Computed values

* h-TiAl$_{2}$ (010) surface, 12.2 Å film: PET-MAD-S 1.6 (machine-learned potential) surface energy 1.70 J/m²